BaPb3O4 in No. 107, +1.5% uniaxial strain along [100]
functional: r2SCAN meta-GGA
remark: doubtful: two programs disagree under PBEsol
lattice constant c: 9.748 Å